Computed values

We ran r2SCAN+rVV10 on MnZr2N [Cmcm, No. 63] and found that its maximum on-site magnetic moment is 3.85 μB, its J_s is 0.67 T, its magnitude of the spin polarisation of the Fermi-level density of states is 19 % and its magnetic energy difference ΔE = E_other − E_FM (lowest-energy other order) is 14 meV per magnetic atom. We ran DFT-PBE on roquesite (copper indium sulfide) and found that its D(E_F) is 0.004 per eV per atom.